compound, space group, functional, formation energy from the elements [eV per atom]
monoclinic Mo2 Ta1 Te6, C2/m, r2SCAN+rVV10, -0.29
rhombohedral P2 Y1 Zr1, R3̄m, r2SCAN, -1.70
triclinic Cr2 O24 P6 Sn1 V3, P1, r2SCAN+U, -2.42
tetragonal Ni2 Rh1 Sc1, P4/mmm, r2SCAN, -0.48
rhombohedral C₁₅H₂₄Cl₂FeN₂₄O₈, R3, r2SCAN+rVV10, 0.02
monoclinic Cu1 F9 K3 Pd2, C2/m, r2SCAN, -2.20
cubic Ge1 Nb6 Pt1, Pm3̄, r2SCAN, -0.37
orthorhombic Au1 O2 Sr1, Pmma, r2SCAN, -1.61
tetragonal Hf1 In3 Rh4, I4/mmm, r2SCAN, -0.70
rhombohedral Ag2 Mg7 Sr3, R3̄m, r2SCAN, -0.14
trigonal Hf1 O6 Te1 Zn1, P3̄1c, r2SCAN, -1.99
LaNi9Ge4, I4/mcm, r2SCAN, -0.39
trigonal K3 Np2 O9 Sc1, P3̄m1, r2SCAN, -2.96
CsBiHg2S4, I222, r2SCAN+rVV10, -0.51
tetragonal Sb1 Sn3 Te4, I4/mmm, r2SCAN+rVV10, -0.18
cubic Al2 Ni1 Ru1, Fm3̄m, r2SCAN, -0.73